{"formula": "K2SrCdCl6", "sg": "Fm-3m", "xc": "optB88-vdW", "remark": "doubtful", "directionally averaged hole effective mass (harmonic mean) [mₑ]": 1.896}
{"formula": "Al3BN2As2", "sg": "P3m1", "case": "at the lattice parameters of Al3BN2P2", "xc": "optB86b-vdW", "average DOS within approximately ±0.2 eV of the Fermi level [states/eV per atom]": 0.152}
{"formula": "Ba3Lu2O7", "sg": "I4/mmm", "xc": "PET-MAD-S 1.6 (machine-learned potential)", "average volume per atom [Å^3/atom]": 16.7}
{"formula": "Ga7P3As3Sb", "sg": "R3m", "xc": "MACE-MPA-0 (machine-learned potential)", "E_form [eV per atom]": -0.33}
{"formula": "MgTlSb", "sg": "P4/nmm", "xc": "LDA", "E_form [eV per atom]": -0.23}
{"formula": "Mg2SiTe4", "sg": "I-42m", "xc": "SevenNet-0 (machine-learned potential)", "remark": "doubtful: it relaxed to a cell whose proportions differ from the given one's by over 8%", "bulk modulus B0 [GPa]": 24}
{"formula": "Ga2AlAsSb2", "sg": "I-4m2", "case": "-3% [110] uniaxial strain", "xc": "LDA", "average volume per atom [Å^3/atom]": 20.7}
{"formula": "TlInMo2O8", "sg": "P-3m1", "xc": "HSE06", "ρ_calc [g/cc]": 4.640, "mean nearest-neighbour distance [Å]": 1.886, "length of lattice vector a [Å]": 5.858, "c-axis length [Å]": 7.698, "⟨dNN⟩ (Tl site, 20-fold coordination) [Å]": 3.506}
{"formula": "Y3In", "sg": "P4/mmm", "xc": "r2SCAN", "E_form [eV per atom]": -0.31}
{"formula": "Ba2AlTaO6", "sg": "Fm-3m", "xc": "OFR2", "electron effective mass [mₑ]": 0.89}
{"formula": "CsRb2Au3Sb2", "sg": "R-3m", "case": "at the lattice parameters of CsRb2Au3As2", "xc": "evGW0@r2SCAN", "calculated minimum direct band gap [eV]": 1.630}
{"formula": "MoCoAl5", "sg": "P4/mmm", "xc": "r2SCAN", "average DOS within approximately ±0.2 eV of the Fermi level [states/eV per atom]": 0.436, "degree of spin polarisation around EF [%]": -1.14, "maximum spin magnetic moment on a single atom [μB]": 0.906}
{"formula": "CaO2", "sg": "Immm", "case": "-1.5% biaxial strain parallel to (100)", "xc": "r2SCAN", "average volume per atom [Å^3/atom]": 12.6}
{"formula": "LiZnAs", "sg": "P6_3mc", "xc": "MS-B86bl", "E_form [eV per atom]": -0.49}
{"formula": "YScInN3", "sg": "I4mm", "xc": "DSH", "calculated band gap [eV]": 1.90}
{"formula": "Ti4GeC2Sb", "sg": "P-6m2", "xc": "HSE06", "remark": "doubtful: it includes the strain energy of another functional's geometry", "E_form [eV per atom]": -0.85}